Calculated properties

DFT (PBEsol) gives AuSn2 (Fm-3m) a density of states within about 0.2 eV of the Fermi energy of 0.531 states/eV per atom.

DFT (PBE) predicts that orthorhombic TaW2 (Fmmm) (uniaxially strained by +1.5% along [010]) has a density of states within about 0.2 eV of the Fermi energy of 0.459 states/eV per atom, an average Fermi velocity of 7.480 10⁵ m/s, a strain energy per atom of 2.830 meV per atom and a uniaxial normal stress (compression negative) of 3.778 GPa.